First-principles data

* AlN(0001) with 0.75 ML OH and 0.25 ML H<sub>2</sub>O together capping every top Al atom, Si atom (in ClH2Si; bonded to 2 H and Cl, and to O of the surface) of reacted SiH2Cl2 (split into ClH2Si (on O) and Cl (with no bond to the surface)), surface concentration Γ = 1.00 nm⁻²: HSE06 ΔSCF on r2SCAN+rVV10 geometries (remark: its lab check passed, but had no case like this; the slab has an unscreened polarization field; the surface is metastable, as it has a lower form; the slab's own field lowers the top's lines by roughly 0.55 eV against the substrate's; other products may be lower) core-level Si 2p3/2 binding energy (from the vacuum level of the adsorbate-free surface, calibrated to one measured line) 106.43 eV
* fluorinated wurtzite ZnO(10-10), with 11.9 F per nm², Si atom (in Cl3Si; bonded to 3 Cl, and to O of the surface) of reacted SiCl4 (split into Cl3Si (on O) and Cl (on Zn)), coverage 0.75 per nm²: r2SCAN ΔSCF on r2SCAN+rVV10 geometries (remark: its lab check passed, but had no case like this; the surface is metastable, as it has a lower form; other products may be lower) core-level Si 2p3/2 binding energy (from the vacuum level of the adsorbate-free surface, calibrated to one measured line) 109.96 eV
* bare C54-TiSi2(001), surface Si atom (bonded to Si and 4 Ti, and to Hf of the adsorbate; level with the adsorbate-free surface's top heavy atom; one of 2 alike) beside intact adsorbed Hf(NEtMe)4, coverage 0.64 per nm²: PBEsol ΔSCF on r2SCAN+rVV10 geometries (remark: its lab check passed, but had no case like this; the thin slab distorts; the surface is metastable, as it has a lower form) core-level Si 2p3/2 binding energy (from the Fermi level, calibrated to one measured line) 99.16 eV, core-level Si 2p3/2 binding-energy shift (relative to the substrate's own line) 0.00 eV
* bare Co(0001) slab, Si atom (in C3H9Si; bonded to 3 C, and to 3 Co of the surface) of the adsorbed product of the step SiHMe3 → SiMe3* + H*, surface concentration Γ = 1.19 nm⁻²: RPBE ΔSCF on r2SCAN+rVV10 geometries (remark: its lab check passed, but had no case like this; the product may have lower forms) core-level Si 2p3/2 binding energy (from the Fermi level, calibrated to one measured line) 99.50 eV